Simulation summary

* Ta(CH₃)₂Cl/Al₃Ta(110) (Al termination, C₂H₅ precoverage 2.9 nm⁻²), periodic surface cell of 1.4 square nanometres: rev-vdW-DF2 nearest-neighbour distance from adsorbate Ta to surface Ta 2.66 Å, d(Ta_ads–Al_surf), shortest 2.78 Å, d(C_ads–Al_surf), shortest 2.19 Å, d(Cl_ads–Al_surf), shortest 2.45 Å, maximum Ta-C bond length within the adsorbate 2.39 Å, Ta–Cl bond length in the adsorbate 2.50 Å